Calculated properties

Compound & Method & Remark & Thermochemical onset at 0 K [eV] \\
\hline
gas-phase dissociative ionization e⁻ + Mg(NH2)(OiPr) → Mg(OiPr)⁺ (rearranged) + NH2 + 2 e⁻ & r2SCAN-D4//ωB97X-D3(BJ) & not checked against measurements & 10.42 \\
gas-phase dissociative ionization e⁻ + B(OiPr)2 → B(OiPr)⁺ + OiPr + 2 e⁻ & CCSD(T)//ωB97X-D3(BJ) & not checked against measurements & 12.30 \\
gas-phase negative ion formation via e⁻ + ScI$_{2}$(OH) → ScI(OH)⁻ + I & ωB97M-V//ωB97X-D3(BJ) & not checked against measurements & 2.47 \\
Cl⁻ formation from gaseous SeCl(NH$_{2}$) by electron-induced ion-pair dissociation, leaving Se(NH$_{2}$)⁺ & CCSD(T)//ωB97X-D3(BJ) & not checked against measurements & 7.50 \\
H⁺ fragment ion production via e⁻ + SiHFCl$_{2}$ → SiFCl$_{2}$ + H⁺ + 2e⁻ in the gas phase & B2GP-PLYP-D3(BJ)//ωB97X-D3(BJ) & not checked against measurements & 17.50 \\
gas-phase dissociative ionization e⁻ + SiH3(NHtBu) → SiH2(NHtBu) + H⁺ + 2 e⁻ & PBE0-D3(BJ)//ωB97X-D3(BJ) & not checked against measurements & 17.24 \\
dissociative attachment process e + PdH$_{2}$ → H⁻ + PdH in the gas phase & B2GP-PLYP-D3(BJ)//ωB97X-D3(BJ) & not checked against measurements; a species has a lower, rearranged form & 0.55 \\
gas-phase dissociative electron attachment e⁻ + SiCl2(OMe) → SiCl2⁻ + OCH3 & CCSD(T)//ωB97X-D3(BJ) & not checked against measurements & 1.90 \\
gas-phase ion-pair formation e⁻ + MoCl4(OEt) → MoCl3(OEt)⁺ + Cl⁻ + e⁻ & ωB97M-V//ωB97X-D3(BJ) & not checked against measurements & 6.77 \\
gas-phase dissociative ionization e⁻ + ZnMe(NEt2) → ZnMe + NEt2⁺ (rearranged) + 2 e⁻ & r2SCAN-D4//ωB97X-D3(BJ) & not checked against measurements & 8.14 \\
reaction Cu(C$_{2}$H$_{4}$)(g) + e⁻ → Cu(g) + C$_{2}$H$_{4}$⁺(g) + 2e⁻ & CCSD(T)//ωB97X-D3(BJ) & not checked against measurements & 10.74 \\
gas-phase dissociative electron attachment e⁻ + GeH3Me → GeH2Me⁻ + H & B2GP-PLYP-D3(BJ)//ωB97X-D3(BJ) & not checked against measurements & 2.21 \\
the gas-phase ion-pair formation e⁻ + Al(SiH3)2 → Al(SiH3)⁺ + SiH3⁻ + e⁻ & B2GP-PLYP-D3(BJ)//ωB97X-D3(BJ) & not checked against measurements & 7.71 \\
dissociative ionization of gas-phase CoOBr by electron impact to give CoO⁺ + Br + 2e⁻ & ωB97M-V//ωB97X-D3(BJ) & not checked against measurements & 12.00 \\
dissociative ionization of gas-phase WClBr by electron impact to give WBr⁺ + Cl + 2e⁻ & r2SCAN-D4//ωB97X-D3(BJ) & not checked against measurements; a ground state's spin is unsure & 12.40 \\
EI fragmentation ReF + e⁻ → F⁺ + Re + 2e⁻ in the gas phase & ωB97M-V//ωB97X-D3(BJ) & not checked against measurements; includes a large, rough spin-orbit shift; a ground state's spin is unsure & 21.91 \\